Calculated properties

* amorphous phase of InGaZnO4 (270 K/ps quench), O atom (bonded to 2 In and 1 Ga; 2.63 Å from the defect) at an O vacancy (charge 0; the missing O was bonded to 1 In and 2 Ga; nearest metals Ga at 1.4 Å, Ga at 1.5 Å, In at 2.3 Å, In at 3.3 Å and In at 3.7 Å): LAK on r2SCAN geometries (remark: such values missed their lab check; a learned potential made the glass; includes a lasting rearrangement of the glass) oxygen-17 quadrupolar coupling C_Q 4.11 MHz